Relaxed structures from a DFT study of the aqueous equilibrium [Hg(C2HO4)(H2O)5]⁺ ⇌ [Hg(C2O4)(H2O)3] + 2 H2O + H⁺; ligand, in any protonation state: oxalate

They can include metastable forms and fragments. Learned potentials proposed many of the starting structures.

A dissolved species (2 C, 11 H, 1 Hg and 9 O atoms, charge +1, singlet), relaxed in B3LYP-D4 in a continuum of water:
23
pbc="F F F"
Hg -0.131 -0.176 0.924
O -0.802 0.076 -1.285
C -0.016 0.443 -2.197
O 1.195 0.73 -2.124
C -0.649 0.555 -3.619
O -1.81 0.313 -3.862
O 0.208 0.946 -4.55
O 2.124 0.51 0.395
O -2.356 -0.922 1.57
O 0.361 -2.561 0.625
O -0.831 2.137 1.374
O 0.38 -0.32 3.261
H 1.081 1.084 -4.123
H 2.716 -0.256 0.484
H 1.967 0.615 -0.579
H -2.833 -1.225 0.779
H -2.864 -0.156 1.887
H 1.23 -2.646 0.198
H 0.474 -2.972 1.498
H -0.892 2.604 0.524
H -0.129 2.6 1.861
H 1.326 -0.144 3.395
H 0.251 -1.234 3.565

A dissolved species (2 C, 9 H, 1 Hg and 8 O atoms, charge +1, singlet), relaxed in B3LYP-D4 in a continuum of water:
20
pbc="F F F"
Hg 0.834 -0.201 0.327
O -4.383 1.101 -1.005
C -3.393 0.443 -1.235
O -3.29 -0.461 -2.196
C -2.087 0.594 -0.396
O -1.147 -0.198 -0.715
O -2.099 1.459 0.489
O 0.211 1.533 1.859
O 2.914 0.781 -0.264
O 1.504 -1.985 -1.168
O 1.709 -1.447 2.14
H 2.992 1.66 0.143
H 1.785 -0.872 2.92
H 0.731 2.331 1.665
H 2.206 -2.519 -0.76
H 2.619 -1.729 1.945
H 2.947 0.943 -1.222
H 0.76 -2.599 -1.288
H -0.683 1.685 1.454
H -4.131 -0.519 -2.692

A dissolved species (2 C, 7 H, 1 Hg and 7 O atoms, charge +1, singlet), relaxed in B3LYP-D4 in a continuum of water:
17
pbc="F F F"
Hg 0.211 0.534 -0.196
O -0.528 -1.84 0.225
C -1.217 -1.85 1.232
O -1.763 -2.948 1.692
C -1.519 -0.567 2.068
O -1.016 0.523 1.648
O -2.223 -0.72 3.068
O 2.535 0.22 -0.307
O 0.315 2.855 -0.742
O -0.176 0.16 -2.478
H 0.643 3.368 0.016
H -0.202 -0.796 -2.657
H 2.935 0.914 -0.86
H 2.738 -0.615 -0.763
H 0.567 0.497 -3.007
H 0.971 2.996 -1.445
H -2.271 -2.731 2.505

A dissolved species (2 C, 11 H, 1 Hg and 9 O atoms, charge +1, singlet), relaxed in B3LYP-D4 in a continuum of water:
23
pbc="F F F"
Hg -0.107 -0.13 0.824
O -0.755 -0.05 -1.403
C 0.018 0.315 -2.325
O 1.206 0.687 -2.257
C -0.6 0.302 -3.759
O -1.74 -0.027 -3.998
O 0.245 0.688 -4.703
O 2.104 0.647 0.279
O -2.344 -0.934 1.333
O 0.55 -2.497 0.681
O -0.81 2.193 1.208
O 0.29 -0.263 3.191
H 1.102 0.906 -4.277
H 2.74 -0.074 0.419
H 1.957 0.69 -0.703
H -2.972 -0.553 0.697
H -2.625 -0.591 2.198
H 1.493 -2.58 0.901
H 0.089 -2.999 1.373
H -1.449 2.219 1.94
H -0.05 2.708 1.526
H 0.906 0.438 3.461
H 0.751 -1.095 3.393

A dissolved species with 12 outer waters (2 C, 35 H, 1 Hg and 21 O atoms, charge +1, singlet), relaxed in B3LYP-D4 in a continuum of water:
59
pbc="F F F"
Hg -0.22 0.12 0.095
O 0.327 1.752 -2.553
C -0.13 0.653 -2.885
O -0.47 -0.312 -2.13
C -0.37 0.387 -4.383
O -1.432 0.708 -4.904
O 0.593 -0.174 -5.066
O 2.03 0.941 0.533
O -2.271 -1.292 0.286
O 1.047 -2.075 0.103
O -1.272 2.242 0.511
O -0.255 0.005 2.564
H 1.422 -0.406 -4.505
H 2.362 0.244 1.147
H 2.582 0.892 -0.296
H -2.935 -0.886 -0.325
H -2.6 -1.093 1.194
H 1.585 -1.961 0.921
H 0.361 -2.763 0.293
H -2.227 2.062 0.698
H -0.891 2.524 1.377
H -0.129 0.951 2.819
H -1.199 -0.184 2.774
O -1.084 -3.748 0.311
H -1.657 -2.944 0.286
H -1.277 -4.174 1.159
O -2.981 -0.324 2.755
H -3.439 0.429 2.31
H -3.607 -0.7 3.392
O 2.377 3.332 1.824
H 2.342 2.478 1.324
H 3.163 3.263 2.387
O 2.291 -1.12 2.33
H 2.894 -1.392 3.061
H 1.442 -0.846 2.731
O -3.883 1.587 1.037
H -4.554 2.28 1.129
H -4.117 1.074 0.223
O 4.07 -1.89 4.285
H 4.2 -1.218 4.974
H 3.801 -2.685 4.771
O 2.217 -2.905 -2.201
H 3.02 -3.402 -1.984
H 1.848 -2.607 -1.33
O -0.009 2.709 2.91
H -0.315 3.259 3.646
H 0.888 3.044 2.648
O 2.671 -0.757 -3.679
H 2.526 -1.596 -3.145
H 3.415 -0.943 -4.274
O -3.42 1.692 -3.222
H -4.169 1.967 -3.771
H -2.746 1.353 -3.855
O -4.125 0.055 -1.201
H -3.873 0.609 -1.988
H -4.949 -0.395 -1.439
O 3.496 1.001 -1.702
H 3.211 0.388 -2.422
H 4.429 0.79 -1.546

A dissolved species with 12 outer waters (2 C, 31 H, 1 Hg and 19 O atoms, charge +1, singlet), relaxed in B3LYP-D4 in a continuum of water:
53
pbc="F F F"
Hg 1.618 0.443 0.807
O 1.495 -2.044 1.834
C 0.546 -1.997 2.611
O -0.174 -3.043 2.874
C 0.199 -0.659 3.33
O 0.609 0.409 2.773
O -0.424 -0.716 4.395
O 3.298 0.386 -0.591
O 0.872 2.705 0.826
O -0.01 -0.683 -0.623
H 1.186 3.195 0.016
H 0.377 -1.576 -0.806
H 2.992 0.848 -1.427
H 3.488 -0.57 -0.856
H -0.087 -0.206 -1.489
H -0.112 2.643 0.761
H -1.03 -2.913 3.44
O -2.386 -3.027 4.136
H -2.809 -2.134 4.199
H -2.996 -3.57 3.612
O -1.906 2.744 -2.016
H -2.816 2.697 -2.348
H -1.969 2.61 -1.034
O -0.455 5.013 -2.568
H -1.058 4.256 -2.37
H -0.84 5.771 -2.103
O 0.183 -5.499 -1.394
H -0.76 -5.438 -1.614
H 0.591 -5.9 -2.179
O -1.842 2.328 0.659
H -2.024 1.373 0.87
H -2.411 2.849 1.245
O 1.805 3.999 -1.332
H 2.061 3.244 -1.907
H 1.032 4.414 -1.784
O -3.202 -0.41 4.377
H -2.24 -0.231 4.423
H -3.471 -0.064 3.512
O 1.273 -3.069 -0.732
H 0.881 -3.944 -0.968
H 1.346 -3.042 0.243
O -2.116 -0.335 1.07
H -1.399 -0.575 0.434
H -2.926 -0.712 0.696
O 3.757 -2.114 -1.264
H 2.874 -2.555 -1.176
H 3.999 -2.199 -2.199
O 2.354 1.655 -2.72
H 2.828 1.61 -3.564
H 1.433 1.33 -2.893
O -0.213 0.806 -2.877
H -0.556 0.381 -3.678
H -0.869 1.512 -2.635
